Within DFT-LDA, CdZn2S3 (No. 119) is found to have an elastic stiffness coefficient c33 of 108.1 GPa, an elastic stiffness coefficient c44 of 40.37 GPa, a Poisson's ratio νH in the Hill approximation of 0.337, a longitudinal sound velocity vl (polycrystalline) of 5.061 km s⁻¹, a transverse elastic wave velocity in the polycrystal of 2.508 km s⁻¹ and a θD from the mean sound velocity of 308.2 K. In2C3N6 (No. 155) was studied in DFT (PBEsol), where its elastic stiffness coefficient c33 equals 320.7 GPa, its elastic stiffness coefficient c44 equals 17.90 GPa, its highest zone-center phonon frequency of the computed cell equals 2080 cm⁻¹, its Poisson's ratio νH in the Hill approximation equals 0.363, its longitudinal sound velocity vl (polycrystalline) equals 5.926 km s⁻¹ and its transverse elastic wave velocity in the polycrystal equals 2.747 km s⁻¹. Within DFT (PBEsol), SrMgRh2Ge2 (P-3m1) is found to have an elastic stiffness coefficient c33 of 116.5 GPa, an elastic stiffness coefficient c44 of 42.16 GPa, a directionally averaged bare plasma frequency of 4.517 eV, a free-carrier plasma energy in the ab plane of 5.220 eV, an ωp ∥ c of 2.589 eV and a product of resistivity and electron mean free path, averaged over directions of 13.85 10⁻¹⁶ Ω m². Within DFT (PBEsol), LaPdAgGa2 (No. 119) is found to have an elastic stiffness coefficient c33 of 115.5 GPa, an elastic stiffness coefficient c44 of 30.70 GPa, a Poisson's ratio νH in the Hill approximation of 0.399, a longitudinal sound velocity vl (polycrystalline) of 3.872 km s⁻¹, a transverse elastic wave velocity in the polycrystal of 1.587 km s⁻¹ and a θD from the mean sound velocity of 197.8 K.